DFT results

## Th2Se3 in R-3m
r2SCAN+rVV10 results
shear modulus G: 15 GPa
E-modulus: 40 GPa

## Zr6Co2N in C2/m, (310) surface
DFT-r2SCAN results
WF: 3.8 eV